Simulation summary

| Crystal | Symmetry | System | Method | Remark | Ionisation energy [eV] |
|---|---|---|---|---|---|
| Ga3Al2P5 | Imm2 | (010) surface, 9.6 Å film | DFT (LDA) | - | 5.54 |
| CuPbAsO4 | P-1 | (001) surface, 15.0 Å film | DFT-PBEsol | - | 6.50 |
| monoclinic In₂Ga₄Te₅Se | Cm, No. 8 | 2D sheet, 1 layer | HISS | doubtful | 5.73 |
| rhombohedral ScAgTe₂ (11-20) surface | R3m, No. 160 | 4.2 Å film | DFT-HSE06 | - | 5.98 |
| rhombohedral BeHgS₂ (11-20) surface | R3m, No. 160 | 5.6 Å film | LDA+SOC | - | 6.14 |
| rhombohedral ordered Cd₀.₈Hg₀.₂S₀.₄Se₀.₆ (11-20) surface | R3m, No. 160 | 4.2 Å film | HSE12 | - | 6.46 |
| monoclinic Bi₂Te₂Se (010) surface | P2₁/m, No. 11 | 8.7 Å film | DFT-PBEsol | - | 5.32 |
| orthorhombic Rb₃AuSn₄ (100) surface | Pmmn, No. 59 | 10.6 Å film | DFT-PBEsol | - | 3.02 |